With r²SCAN ΔSCF, we obtain for a Ga atom (neighbours O at 1.82, 1.85 and 1.90 Å; H at 1.64 Å; nearest metal Ga at 3.03 Å; 1.64 Å from the defect) at an O vacancy holding one H (charge -1; as H on metal; the missing O was bonded to 1 Ga and 2 Zn; nearest metals Ga at 1.8 Å, Zn at 1.9 Å, Zn at 2.5 Å, Ga at 2.9 Å and Zn at 3.4 Å) in amorphous multicomponent oxide with In, Ga and Zn cations in a mole ratio of 1:3:6 (remark: not checked against measurements; a learned potential made the glass; it may ionize in a larger cell; metals trap two of the electrons, and in HSE06 such forms are almost never as stable as charge +1; without the cell's charged background, about 0.2 eV higher per unit of positive charge) a Ga 2p BE shift vs. mean Ga BE of the defect-free film of -0.20 eV.